DFT results

IrIn2O6 [#136], (001) facet, d_slab = 9.8 Å by DFT-PBEsol -> net magnetic moment 0.06 μB per atom
MnOF2 [#14], (010) facet, d_slab = 9.8 Å by DFT-r2SCAN -> net magnetic moment 1.00 μB per atom
CrTaC2 [#123], (110) facet, d_slab = 10.8 Å by HISS -> net magnetic moment 0.66 μB per atom
MnCu2Zn6 [C2/m] by DFT-HSE06 (remark: not the ground state) -> net magnetic moment 0.45 μB per atom
ZrNbMn4 [P-3m1] by HISS -> net magnetic moment 1.78 μB per atom
TaMn2Si [#225], (110) facet, d_slab = 4.1 Å by PBEsol+SOC -> net magnetic moment 0.69 μB per atom
RbAmO2F2 [#166], (11-20) facet, d_slab = 4.2 Å by LDA+U -> net magnetic moment 0.67 μB per atom
Li2EuGeS4 [#121], (100) facet, d_slab = 13.0 Å by DFT-r2SCAN -> net magnetic moment 0.88 μB per atom
Co3CuO [#221] by PBEsol+SOC -> net magnetic moment 0.77 μB per atom
gadolinium pyrogermanate [#12], (110) facet, d_slab = 5.5 Å by DFT-PBEsol -> net magnetic moment 1.27 μB per atom
Pt3Ni4 [#160], (11-20) facet, d_slab = 5.3 Å by DFT-PBEsol -> net magnetic moment 0.58 μB per atom
GdP [Fm-3m] by DFT-HSE06 -> net magnetic moment 3.50 μB per atom
CrPt [#123] by r2SCAN-L -> net magnetic moment 0.49 μB per atom
MnFe3Co2Ni4 [#25] by DFT-r2SCAN -> net magnetic moment 1.89 μB per atom
Pt2Ni [#139], (001) facet, d_slab = 5.5 Å by DFT-HSE06 (remark: doubtful: the cells may be in different spin or electronic states, so their differences needn't come from the stated change) -> net magnetic moment 0.63 μB per atom
Fe7Co2 [P-3m1] by DFT-HSE06 -> net magnetic moment 2.57 μB per atom
ZrVS4 [#7] by BLYP -> net magnetic moment 0.17 μB per atom
Fe2PtAl3 [#123], (110) facet, d_slab = 8.2 Å by SOGGA -> net magnetic moment 0.38 μB per atom
NbNiSi2 [#129] by TM -> net magnetic moment 0.12 μB per atom
barium manganese fluoride [#36], (010) facet, d_slab = 7.5 Å by DFT-r2SCAN (remark: not the ground state) -> net magnetic moment 0.83 μB per atom
Co2Pd3Ni4 [#12] by DFT-r2SCAN -> net magnetic moment 0.88 μB per atom
U2SbN2 [I4/mmm], (100) surface, 3.8 Å film by PBEsol+D3(BJ)-ATM -> net magnetic moment 0.60 μB per atom
VPd3 [#194], (0001) facet, d_slab = 8.8 Å by MVS -> net magnetic moment 0.41 μB per atom
Fe4Zn3, slab model of the (001) surface, film thickness ~10 Å, {100}-oriented with respect to the parent cubic axes by DFT-PBEsol -> net magnetic moment 1.03 μB per atom
HfNb2VN4 [P3m1], (11-20) surface, 7.4 Å film by DFT-r2SCAN (remark: doubtful) -> net magnetic moment 0.16 μB per atom
Fe4RhPt [#10] by DFT-PBEsol -> net magnetic moment 2.10 μB per atom
MoMnAs [#216], (110) facet, d_slab = 11.9 Å by TASK (remark: doubtful) -> net magnetic moment 0.22 μB per atom
vanadium dioxide [#141] by AM05 -> net magnetic moment 0.33 μB per atom
TiVO4 [C2/m], (001) surface, 12.3 Å film by DFT-HSE06 -> net magnetic moment 0.17 μB per atom
Mn2Co8Al3In3 [Pm] by DFT-PBEsol -> net magnetic moment 0.59 μB per atom
ZrCo2Al [#225], (110) facet, d_slab = 8.5 Å by DFT (LDA) -> net magnetic moment 0.00 μB per atom
CoPtAl6 [#8] by DFT-r2SCAN -> net magnetic moment 0.18 μB per atom